Calculated properties

clean W(110), HfCl4 adsorbed on a full inhibitor layer of benzoic acid (bound by PhCOOH → C7H5O2* + ½ H2; 2.0 per nm²), less one molecule per cell,, 1.48 nm² cell | optB88-vdW//r2SCAN+rVV10 (remark: not checked against measurements) | molecular adsorption energy, E(surface + molecule) − E(surface) − E(molecule): -3.18 eV
clean Cu(111), bis(diethylamino)silane adsorbed on a full inhibitor layer of butanethiol (bound by BuSH → C4H9S* + ½ H2; 6.1 per nm²), 1.48 nm² cell | rev-vdW-DF2//r2SCAN+rVV10 (remark: not checked against measurements) | molecular adsorption energy, E(surface + molecule) − E(surface) − E(molecule): -0.44 eV
clean Mo(110), MoO2Cl2 adsorbed on a full inhibitor layer of hexanethiol (bound by HexSH → C6H13S* + ½ H2; 5.9 per nm²), less one molecule per cell,, 1.54 nm² cell | r2SCAN+rVV10 (remark: not checked against measurements; it binds more strongly between the inhibitors; the adsorbed precursor is ionized, so this holds only at about one per cell; the reference layer relaxed to a lower form) | molecular adsorption energy, E(surface + molecule) − E(surface) − E(molecule): -0.90 eV
a-Si3N4 with an areal density of 4.3 per nm² for NH2 and 4.3 per nm² for NH, MoO2Cl2 adsorbed on a full inhibitor layer of octylphosphonic acid (bound by OctPO3H2 + NH2* → PC8H18O3* + NH3; 4.3 per nm²), 1.16 nm² cell | rev-vdW-DF2//r2SCAN+rVV10 (remark: not checked against measurements; one patch of a glass that a learned potential made; the slab has a lower form) | molecular adsorption energy, E(surface + molecule) − E(surface) − E(molecule): -0.28 eV
TiN (100), bare, MoCl5 adsorbed on a full inhibitor layer of isopropanol (bound by iPrOH → C3H7O* + ½ H2; 5.0 per nm²), 1.78 nm² cell | optB88-vdW//r2SCAN+rVV10 (remark: not checked against measurements; the adsorbed precursor is ionized, so this holds only at about one per cell) | molecular adsorption energy, E(surface + molecule) − E(surface) − E(molecule): -1.99 eV
non-crystalline Al2O3 with 7.2 surface OH groups per square nanometer, Mo(CO)6 adsorbed on a full inhibitor layer of octylphosphonic acid (bound by OctPO3H2 → OctPO3H2*; 4.5 per nm²), less one molecule per cell,, 1.11 nm² cell | optB88-vdW//r2SCAN+rVV10 (remark: not checked against measurements; one patch of a glass that a learned potential made; the reference layer relaxed to a lower form; the slab has a lower form) | molecular adsorption energy, E(surface + molecule) − E(surface) − E(molecule): -0.84 eV
clean Co(0001), dicarbonyl(cyclopentadienyl)cobalt adsorbed on a full inhibitor layer of aniline (bound by aniline → C6H6N* + ½ H2; 2.0 per nm²), 1.47 nm² cell | r2SCAN+rVV10 (remark: not checked against measurements; the inhibitors move aside, over an unknown barrier) | molecular adsorption energy, E(surface + molecule) − E(surface) − E(molecule): -0.80 eV
bare WC(0001), ending in W, bis(cyclopentadienyl)ruthenium adsorbed, 0.88 nm² cell | r2SCAN+rVV10 (remark: not checked against measurements; a lower, reacted state exists; the adsorbed molecule has a nearly broken bond) | molecular adsorption energy, E(surface + molecule) − E(surface) − E(molecule): -2.34 eV
model native oxide of Mo: a-MoO3, 4.1 OH nm⁻², bis(ethylcyclopentadienyl)ruthenium adsorbed on a full inhibitor layer of ethanol (bound by EtOH + OH* → C2H5O* + H2O; 3.4 per nm²), 1.46 nm² cell | r2SCAN+rVV10 (remark: not checked against measurements; its electronic state is in doubt; one patch of a glass that a learned potential made) | molecular adsorption energy, E(surface + molecule) − E(surface) − E(molecule): -1.06 eV
clean Ru(0001), bis(ethylcyclopentadienyl)ruthenium adsorbed on a full inhibitor layer of benzenethiol (bound by PhSH → C6H5S* + ½ H2; 1.9 per nm²), 1.57 nm² cell | r2SCAN+rVV10 (remark: not checked against measurements) | molecular adsorption energy, E(surface + molecule) − E(surface) − E(molecule): -0.81 eV
non-crystalline HfO2 with 6.7 surface OH groups per square nanometer, (dimethylamino)dimethyl(3,3,3-trifluoropropyl)silane adsorbed, 1.19 nm² cell | r2SCAN+rVV10 (remark: not checked against measurements; one patch of a glass that a learned potential made) | molecular adsorption energy, E(surface + molecule) − E(surface) − E(molecule): -1.37 eV
clean Rh(111), tetrakis(dimethylamido)hafnium adsorbed on a full inhibitor layer of butanethiol (bound by BuSH → C4H9S* + ½ H2; 7.0 per nm²), 0.99 nm² cell | rev-vdW-DF2//r2SCAN+rVV10 (remark: not checked against measurements; its electronic state is in doubt; r2SCAN+rVV10's magnetism here may be an artefact) | molecular adsorption energy, E(surface + molecule) − E(surface) − E(molecule): -0.43 eV
bare RuO2(110), HfCl4 adsorbed, 1.18 nm² cell | r2SCAN+rVV10 (remark: r2SCAN+rVV10's magnetism here may be an artefact) | molecular adsorption energy, E(surface + molecule) − E(surface) − E(molecule): -3.30 eV
Ge(100)-(2×1), with one H on each dimer atom, bis(ethylcyclopentadienyl)ruthenium adsorbed, 1.28 nm² cell | r2SCAN+rVV10 (remark: not checked against measurements) | molecular adsorption energy, E(surface + molecule) − E(surface) − E(molecule): -0.66 eV
amorphous SiO2 with 4.1 OH per nm², HfCl4 adsorbed on a full inhibitor layer of (dimethylamino)dimethyl(octyl)silane (bound by SiMe2(nOct)(NMe2) + H* → SiC10H23* + C2H7N; 2.8 per nm²), less one molecule per cell,, 1.45 nm² cell | ωB97M-V//r2SCAN+rVV10 (remark: not checked against measurements; one patch of a glass that a learned potential made; the reference layer relaxed to a lower form; the slab has a lower form) | molecular adsorption energy, E(surface + molecule) − E(surface) − E(molecule): -1.07 eV
Cu2O(100) with 5.6 bridging OH per nm² (a model of copper's native oxide), carrying the product of O-H* + Ru(EtCp)(NC4H4) → O-Ru(EtCp)* + pyrrole, H2 adsorbed, 1.43 nm² cell | rev-vdW-DF2//r2SCAN+rVV10 (remark: not checked against measurements; the precursor's own reaction is doubtful) | molecular adsorption energy, E(surface + molecule) − E(surface) − E(molecule): -0.10 eV
wurtzite CoO(0001) with 5.7 bridging OH per nm² (a model of cobalt's native oxide), carrying the product of MoOF4 → MoOF3* + F*, H2 adsorbed, 1.40 nm² cell | rev-vdW-DF2//r2SCAN+rVV10 (remark: not checked against measurements; the precursor's own reaction is doubtful; this method nearly closes the oxide's gap) | molecular adsorption energy, E(surface + molecule) − E(surface) − E(molecule): -0.09 eV
pristine cubic TaN(100), distorted, butanethiol adsorbed, 1.54 nm² cell | RPBE//r2SCAN+rVV10 (remark: not checked against measurements; a structure isn't fully relaxed; its electronic state is in doubt; the ideal slab's distortion is peculiar to this cell) | molecular adsorption energy, E(surface + molecule) − E(surface) − E(molecule): 0.00 eV
AlN(0001), with NH2 on three in four of the top Al atoms and NH3 on the rest, carrying the product of N-H* + MoCp2H2 → N-MoH2(C5H5)* + CpH, H2 adsorbed, 1.00 nm² cell | r2SCAN+rVV10 (remark: not checked against measurements; the polar slab has an unscreened field; the precursor's own reaction is doubtful) | molecular adsorption energy, E(surface + molecule) − E(surface) − E(molecule): -0.09 eV
fully OH-covered 4H-SiC(0001) with one OH on each top Si site, tetrakis(ethylmethylamido)hafnium adsorbed, 1.80 nm² cell | rev-vdW-DF2//r2SCAN+rVV10 (remark: not checked against measurements; on the hexagonally stacked one of this polytype's two terraces) | molecular adsorption energy, E(surface + molecule) − E(surface) − E(molecule): -0.68 eV
amorphous WO3 with 4.1 OH per nm² (a model of tungsten's native oxide), carrying the product of MoF6 → MoF5* + F*, H2 adsorbed, 1.46 nm² cell | r2SCAN+rVV10 (remark: not checked against measurements; one patch of a glass that a learned potential made; the precursor's own reaction is doubtful) | molecular adsorption energy, E(surface + molecule) − E(surface) − E(molecule): -0.12 eV
wurtzite ZnO(0001) surface hydroxylated with 5.6 OH/nm² at bridging sites, tetrakis(ethylmethylamido)hafnium adsorbed, 1.08 nm² cell | r2SCAN+rVV10 (remark: not checked against measurements; includes a rearrangement of the surface; the polar slab has an unscreened field) | molecular adsorption energy, E(surface + molecule) − E(surface) − E(molecule): -3.34 eV
hydroxylated monoclinic ZrO2(-111), with 4.5 bridging OH per nm², MoO2Cl2 adsorbed on a full inhibitor layer of butanethiol (bound by BuSH + OH* → C4H9S* + H2O; 3.0 per nm²), 1.33 nm² cell | r2SCAN+rVV10 (remark: not checked against measurements) | molecular adsorption energy, E(surface + molecule) − E(surface) − E(molecule): -2.13 eV